DFT results

| formula | system | method | remark | interlayer E_bind (per interface) [meV Å⁻²] |
|---|---|---|---|---|
| a 5-layer stack of MoSe2 in AbA CaC AbA BcB CaC stacking | sites lettered from the bottom, anions in capitals | LDA | not checked against measurements; the LDA lacks long-range dispersion | 12.86 |